First-principles data

r²SCAN predicts that potassium metastannate (Cmcm) has a reaction energy for loss of solid K<sub>2</sub>O of 1.22 eV per formula unit.